Q: What does PBE give for SnGeO4 (space group Cmmm) (+0.75% shear strain between [100] and [001])?
A: The E_strained − E_unstrained is 0.250 meV per atom and the shear stress σ_s is 0.929 GPa.

Q: What does PET-OMAD-S (machine-learned potential) give for double perovskite strontium magnesium tungstate (space group #87) (-1% biaxial strain in the (001) plane)?
A: The E_strained − E_unstrained is 1.892 meV per atom and the mean in-plane stress σ_∥ (positive = tensile) is -2.499 GPa.

Q: What does PBE give for Ge7Si5 (space group #156) (-3% biaxial strain in the (10-10) plane)?
A: The E_strained − E_unstrained is 22.62 meV per atom and the mean in-plane stress σ_∥ (positive = tensile) is -5.596 GPa.

Q: What does MACE-MPA-0 (machine-learned potential) give for WMo4 (space group Fmmm) (+1% biaxial strain in the (001) plane)?
A: The E_strained − E_unstrained is 4.460 meV per atom and the mean in-plane stress σ_∥ (positive = tensile) is 4.455 GPa.